Computed values

At the DFT (r2SCAN) level, PdK$_2$H$_4$ in I4/mmm, #139 shows a root-mean-square displacement of K along one axis at 298 K of 0.165 Å, a root-mean-square displacement of Pd along one axis at 298 K of 0.137 Å and a root-mean-square displacement of H along one axis at 298 K of 0.208 Å.
According to r2SCAN+U, Sn$_2$Cr$_7$Ga$_2$Zn$_2$Ba$_2$O$_{22}$ in P$\bar{3}$m1, #164 has a root-mean-square displacement of Ba along one axis at 298 K of 0.088 Å, a root-mean-square displacement of Zn along one axis at 298 K of 0.070 Å, a root-mean-square displacement of Ga along one axis at 298 K of 0.063 Å, a root-mean-square displacement of Cr along one axis at 298 K of 0.056 Å, a root-mean-square displacement of Sn along one axis at 298 K of 0.056 Å and a root-mean-square displacement of O along one axis at 298 K of 0.073 Å.
According to DFT (r2SCAN), Nd4N2Se3 in C2/c has a root-mean-square displacement of Nd along one axis at 298 K of 0.083 Å, a root-mean-square displacement of N along one axis at 298 K of 0.085 Å and a root-mean-square displacement of Se along one axis at 298 K of 0.096 Å.
According to DFT (r2SCAN), Ca3GeO in Pnma has a root-mean-square displacement of Ca along one axis at 298 K of 0.109 Å, a root-mean-square displacement of Ge along one axis at 298 K of 0.095 Å and a root-mean-square displacement of O along one axis at 298 K of 0.080 Å.
According to DFT (r2SCAN), Na2Te2O7 in Imma has a root-mean-square displacement of Na along one axis at 298 K of 0.125 Å, a root-mean-square displacement of Te along one axis at 298 K of 0.056 Å and a root-mean-square displacement of O along one axis at 298 K of 0.091 Å.
According to DFT (r2SCAN), PdSr in Cmcm, #63 has a root-mean-square displacement of Sr along one axis at 298 K of 0.111 Å and a root-mean-square displacement of Pd along one axis at 298 K of 0.121 Å.
According to DFT (r2SCAN), ScMg$_2$BiO$_6$ in R3, #146 has a root-mean-square displacement of Bi along one axis at 298 K of 0.055 Å, a root-mean-square displacement of Mg along one axis at 298 K of 0.072 Å, a root-mean-square displacement of Sc along one axis at 298 K of 0.064 Å and a root-mean-square displacement of O along one axis at 298 K of 0.073 Å.
At the r2SCAN+rVV10 level, AlInSrTe$_4$ in P4/nbm, #125 shows a root-mean-square displacement of Sr along one axis at 298 K of 0.135 Å, a root-mean-square displacement of In along one axis at 298 K of 0.123 Å, a root-mean-square displacement of Al along one axis at 298 K of 0.117 Å and a root-mean-square displacement of Te along one axis at 298 K of 0.118 Å.
At the DFT (r2SCAN) level, LaCaNS in R3m, #160 shows a root-mean-square displacement of Ca along one axis at 298 K of 0.096 Å, a root-mean-square displacement of La along one axis at 298 K of 0.074 Å, a root-mean-square displacement of N along one axis at 298 K of 0.097 Å and a root-mean-square displacement of S along one axis at 298 K of 0.086 Å.
At the r2SCAN+rVV10 level, Sn$_2$MgK$_2$S$_6$ in C2/m, #12 shows a root-mean-square displacement of K along one axis at 298 K of 0.139 Å, a root-mean-square displacement of Mg along one axis at 298 K of 0.110 Å, a root-mean-square displacement of Sn along one axis at 298 K of 0.094 Å and a root-mean-square displacement of S along one axis at 298 K of 0.099 Å.
According to DFT (r2SCAN), Co$_7$Mo$_6$ μ phase has a root-mean-square displacement of Mo along one axis at 298 K of 0.069 Å and a root-mean-square displacement of Co along one axis at 298 K of 0.066 Å.
According to DFT (r2SCAN), W$_3$Ta in Immm, #71 has a root-mean-square displacement of Ta along one axis at 298 K of 0.047 Å and a root-mean-square displacement of W along one axis at 298 K of 0.047 Å.